DFT results

Task: estimate the DFT-r2SCAN result for InAl₂SbAs₂ [Immm].
Answer: lowest zone-center optical phonon frequency (negative if imaginary) -140.6 1/cm

Q: What does r2SCAN+D3(BJ) give for ScGaAl₂O₆ [R3m]?
A: The lowest zone-center optical phonon frequency (negative if imaginary) is 118.5 1/cm, the average ε_∞ is 3.614, the isotropically averaged refractive index n(λ → ∞) is 1.901 and the birefringence (n_e − n_o) is -0.062.

Q: What does DFT-r2SCAN give for zinc-blende CdSe (-1% biaxial strain in the (110) plane)?
A: The lowest zone-center optical phonon frequency (negative if imaginary) is 166.2 1/cm, the average κ_L at room temperature is 8.517 W/mK and the average lattice thermal conductivity of the isotopically pure crystal at room temperature is 8.856 W/mK.
Experiment gives unstrained CdSe (P63mc) a thermal conductivity of 0.063 W/(cm K) (300 K).

Task: estimate the DFT-r2SCAN result for Ba₂HgIn [Fm-3m].
Answer: lowest zone-center optical phonon frequency (negative if imaginary) 41.27 1/cm